Calculated properties

When Na on C's site in 3C-SiC [F-43m] (charge +3, Na relaxed off the site, no free-carrier scattering) is calculated with r2SCAN + T-matrix and Boltzmann transport (remark: this method missed its lab check on dopants that give free carriers; the defect's scattering is probably a little low; rough, as an atom is too loosely held to be harmonic), the lattice thermal conductivity κL (300 K, 1e17 defects/cm³) is 491 W/m-K, the lattice thermal conductivity at room temperature for a defect concentration of 1 × 10¹⁸ cm⁻³ is 452 W/m-K, the 300 K lattice thermal conductivity at a defect density of 1E19 cm-3 is 337 W/m-K and the lattice thermal conductivity at room temperature for a defect concentration of 1 × 10²⁰ cm⁻³ is 131 W/m-K.
We ran r2SCAN + T-matrix and Boltzmann transport on the Zr_C defect in C [Fd-3m] (charge-neutral) (remark: this method missed its lab check; rough, as it's largely extrapolated to long waves) and found that its κph (T = 300 K, n_def = 1 × 10²¹ cm⁻³) is 114 W/m-K.